transition-state theory on rev-vdW-DF2//r²SCAN+rVV10 run on bare Ru(0001), reaction C2H5O* → C2H4O + H* at a full inhibitor layer of ethanol (bound by EtOH → C2H5O* + ½ H2; 5.7 per nm²), 1.57 nm² cell (remark: r2SCAN+rVV10 missed its lab check on layers' densities and losses; the loss may only thin the layer) finished: log10 of the site-normalized net reaction rate in s⁻¹ at 150 °C, with competing channels neglected = 5.7, log10 of the site-normalized net reaction rate in s⁻¹ at 250 °C, with competing channels neglected = 8.0, log10 of the site-normalized net reaction rate in s⁻¹ at 350 °C, with competing channels neglected = 9.2, log10 of the site-normalized net reaction rate in s⁻¹ at 450 °C, with competing channels neglected = 9.9
ωB97M-V//ωB97X-D3(BJ) run on gas-phase dissociative ionization e⁻ + GaMe(NMe2) → Ga(NMe2)⁺ + CH3 + 2 e⁻ (remark: not checked against measurements) finished: thermodynamic threshold energy at 0 K = 8.43 eV